DFT results

r²SCAN run on InMgSn₄ (P2₁/c) finished: density of electronic states at εF = 0.46 per eV per atom
r²SCAN run on AlHf₂Ni₉ (P4/mmm) finished: density of electronic states at εF = 0.38 per eV per atom
r²SCAN run on Hf2ZrAgN (P4/mmm) finished: density of electronic states at εF = 0.43 per eV per atom
r²SCAN run on ordered BaGe₀.₅Si₀.₅ (P2₁/m) finished: density of electronic states at εF = 0.23 per eV per atom
r²SCAN run on Be₁₇Hf₂ (P6₃/mmc) finished: density of electronic states at εF = 0.13 per eV per atom
r²SCAN run on Cu₅Se₇Si₂ (C2) finished: density of electronic states at εF = 0.46 per eV per atom
r²SCAN run on Sr2NiCu3Ge4 (P-4m2) finished: density of electronic states at εF = 0.44 per eV per atom
r²SCAN run on Au₃Ga₄GeSr₂ (P4̄m2) finished: density of electronic states at εF = 0.41 per eV per atom